DFT results

compound  space group  case  theory  remark  average outward displacement of the defect's nearest neighbors [angstrom]  maximum host-atom displacement Δr_max [angstrom]
tetragonal Ti2Ir2In  P4/mbm  neutral indium-on-iridium antisite defect, 40-atom simulation cell  r2SCAN meta-GGA  -  0.093  0.195
triclinic InGaB2As4  P1  neutral gallium vacancy, 32-atom simulation cell  r2SCAN meta-GGA  -  -0.172  0.335
orthorhombic Hf4Zr2C3N3  Pmm2  neutral nitrogen vacancy (site 2 of 3), 24-atom simulation cell  r2SCAN meta-GGA  -  0.072  0.123
monoclinic YCuAl2  C2/m  neutral yttrium vacancy (20-fold site), 36-atom simulation cell  r2SCAN meta-GGA  -  -0.041  0.199
tetragonal NbWMo2  P4/mmm  neutral tungsten vacancy, 32-atom simulation cell  r2SCAN meta-GGA  -  -0.008  0.012
tetragonal Ta2WAl  P4/mmm  neutral tantalum-on-aluminum antisite defect, 32-atom simulation cell  r2SCAN meta-GGA  -  0.004  0.122
In5AlP2As4  P3m1  neutral As vacancy (site 4 of 4), 48-atom cell  r2SCAN meta-GGA  -  -0.173  0.324
triclinic MnHgC4N4S4  P1  neutral carbon-on-nitrogen antisite defect, 28-atom simulation cell  r2SCAN meta-GGA  -  -0.206  0.467
orthorhombic KNaTa2O6  Amm2  neutral oxygen vacancy (2-fold site), 40-atom simulation cell  r2SCAN meta-GGA  -  0.060  0.134
Ga4Se3S  P-6m2  neutral Se vacancy (site 1 of 3), 48-atom cell  r2SCAN+D3(BJ)  -  -0.346  0.349
orthorhombic Y3MoC3  Cmcm  neutral yttrium-on-molybdenum antisite defect, 28-atom simulation cell  r2SCAN meta-GGA  -  0.299  0.367
cubic Y2Ni2O7  Fd-3m  neutral oxygen vacancy (next to 4 Y), 44-atom simulation cell  r2SCAN meta-GGA  -  0.026  0.074
triclinic Pt7Cu4  P-1  neutral copper-on-platinum antisite defect (site 2 of 4), 33-atom simulation cell  r2SCAN meta-GGA  -  -0.030  0.068
orthorhombic Ru5Pt3  Cmm2  neutral platinum-on-ruthenium antisite defect (next to 5 Pt and 7 Ru), 32-atom simulation cell  r2SCAN meta-GGA  -  0.031  0.041
monoclinic WMoSSe3  P21/m  neutral tungsten-on-molybdenum antisite defect, 24-atom simulation cell  r2SCAN+D3(BJ)  -  -0.001  0.008
monoclinic BSF  P21/m  neutral boron vacancy, 24-atom simulation cell  r2SCAN+D3(BJ)  -  -0.979  1.773
monoclinic Mg3Cd3Zn2O8  C2/m  neutral oxygen vacancy (site 3 of 4), 32-atom simulation cell  HSE06 hybrid DFT  -  -0.010  0.221
trigonal K3ScTa2O9  P-3m1  neutral tantalum vacancy, 30-atom simulation cell  r2SCAN meta-GGA  -  0.297  0.882
Fe14CoNi  Cmmm  neutral Co-on-Fe antisite (site 1 of 6), 32-atom cell  r2SCAN meta-GGA  -  -0.021  0.022
W3MoSi2C6  P3m1  neutral Si vacancy (site 1 of 2), 48-atom cell  r2SCAN meta-GGA  -  0.232  0.254
cubic FrSnBr3  Pm-3m  neutral bromine vacancy, 35-atom simulation cell  r2SCAN meta-GGA  -  -0.214  0.430
tetragonal BaLaRu2Ge2  P4mm  neutral germanium vacancy (site 1 of 2), 24-atom simulation cell  r2SCAN meta-GGA  -  -0.005  0.207
monoclinic ZrSnS3Se  C2/m  neutral sulfur-on-tin antisite defect (next to 6 S), 24-atom simulation cell  r2SCAN meta-GGA  -  -0.031  0.297
monoclinic MgZn7SSe7  Cm  neutral selenium vacancy (site 5 of 5), 32-atom simulation cell  r2SCAN meta-GGA  -  -0.270  0.708
Mo2CrPtN  P4/mmm  neutral Mo-on-Pt antisite, 30-atom cell  r2SCAN meta-GGA  doubtful  -0.050  0.148
tetragonal Sr2Pt4Ga3Sb  P-4m2  neutral antimony-on-gallium antisite defect (5-fold site), 30-atom simulation cell  r2SCAN meta-GGA  -  0.156  0.224
TiTaAlN  P-6m2  neutral N vacancy, 32-atom cell  r2SCAN meta-GGA  -  0.009  0.036
tetragonal Sr2Ti2O5  P4/mmm  neutral oxygen vacancy (site 1 of 2), 36-atom simulation cell  r2SCAN meta-GGA  -  0.077  0.077
tetragonal Ti2WAl  P4/mmm  neutral aluminum-on-tungsten antisite defect, 32-atom simulation cell  r2SCAN meta-GGA  -  0.020  0.049
tetragonal Sr2MnS2F2  P-4m2  neutral strontium vacancy, 28-atom simulation cell  GGA-PBEsol  -  0.232  0.235
orthorhombic ZnInAlO4  Cmcm  neutral oxygen vacancy (next to 1 Al, 1 In and 1 Zn), 28-atom simulation cell  r2SCAN meta-GGA  -  -0.143  0.250
monoclinic Pt2S2SeTe  Cm  neutral selenium vacancy (site 1 of 2), 36-atom simulation cell  r2SCAN+D3(BJ)  -  0.007  0.063